Relaxed structures from a DFT study of the aqueous equilibrium [Au(C2H7NO)(H2O)]⁺ ⇌ [Au(C2H7NO)(OH)] + H⁺; ligand, in any protonation state: ethanolamine

They can include metastable forms and fragments. Learned potentials proposed many of the starting structures.

A dissolved species (1 Au, 2 C, 8 H, 1 N and 2 O atoms, singlet), relaxed in B3LYP-D4 in a continuum of water:
14
pbc="F F F"
Au 2.001 -0.539 -0.207
N 0.535 0.927 -0.281
C -0.857 0.511 -0.6
C -1.42 -0.446 0.435
O -1.433 0.11 1.749
H 0.531 1.422 0.617
H 0.832 1.626 -0.969
H -0.86 0.025 -1.586
H -1.489 1.414 -0.659
H -2.436 -0.745 0.123
H -0.799 -1.353 0.491
O 3.416 -1.973 -0.082
H -2.066 0.845 1.774
H 4.044 -1.825 -0.805

A dissolved species (1 Au, 2 C, 8 H, 1 N and 2 O atoms, singlet), relaxed in B3LYP-D4 in a continuum of water:
14
pbc="F F F"
Au -0.383 -0.21 2.008
N -0.209 1.115 0.421
C 0.772 0.806 -0.655
C 0.472 -0.505 -1.347
O -0.815 -0.421 -1.959
H -1.137 1.223 -0.003
H 0.015 2.038 0.808
H 0.758 1.629 -1.388
H 1.775 0.758 -0.208
H 0.497 -1.334 -0.618
H 1.256 -0.687 -2.104
O -0.498 -1.482 3.57
H -1.438 -1.631 3.754
H -1.067 -1.299 -2.281

A dissolved species (1 Au, 2 C, 8 H, 1 N and 2 O atoms, singlet), relaxed in B3LYP-D4 in a continuum of water:
14
pbc="F F F"
Au 0.448 -1.867 -1.606
N -0.253 -0.679 -0.062
C 0.373 0.66 0.099
C -0.234 1.449 1.242
O -1.605 1.718 0.944
H -1.264 -0.558 -0.188
H -0.152 -1.202 0.815
H 0.255 1.207 -0.848
H 1.447 0.522 0.282
H -0.151 0.877 2.183
H 0.334 2.389 1.361
O 1.084 -3.003 -3.147
H -2.025 2.108 1.725
H 1.744 -3.621 -2.799

A dissolved species with 12 outer waters (1 Au, 2 C, 32 H, 1 N and 14 O atoms, singlet), relaxed in B3LYP-D4 in a continuum of water:
50
pbc="F F F"
Au 1.332 0.164 1.265
N 1.723 1.245 -0.454
C 2.682 0.693 -1.446
C 2.411 -0.762 -1.786
O 1.085 -0.968 -2.276
H 0.813 1.383 -0.905
H 2.029 2.185 -0.186
H 2.634 1.312 -2.356
H 3.696 0.773 -1.029
H 2.574 -1.399 -0.901
H 3.122 -1.072 -2.568
O 0.848 -0.9 2.931
H 0.796 -1.832 2.628
H 0.508 -1.354 -1.56
O -2.342 -0.454 0.546
H -3.274 -0.712 0.487
H -2.155 -0.34 1.515
O -1.623 -0.081 3.142
H -0.68 -0.452 3.138
H -2.096 -0.53 3.858
O 2.594 -0.545 4.922
H 3.465 -0.462 4.506
H 1.963 -0.692 4.161
O -1.456 -3.875 -2.507
H -2.329 -3.641 -2.857
H -0.811 -3.553 -3.184
O -0.42 1.083 -3.276
H -1.012 0.693 -3.937
H 0.152 0.336 -2.972
O -0.385 3.504 0.795
H -0.648 3.172 1.684
H -0.821 2.892 0.154
O 0.603 -3.44 1.66
H -0.059 -4.042 2.032
H 0.175 -3.051 0.858
O 0.53 -2.889 -4.141
H 0.245 -2.457 -4.96
H 0.8 -2.152 -3.54
O -1.711 1.829 -0.937
H -1.291 1.539 -1.78
H -1.927 1.006 -0.444
O -0.522 -2.206 -0.53
H -0.967 -2.812 -1.171
H -1.221 -1.608 -0.17
O -1.128 2.614 3.323
H -1.363 1.653 3.302
H -1.937 3.063 3.611
O -1.314 6.046 0.428
H -2.279 5.984 0.368
H -1.01 5.111 0.563
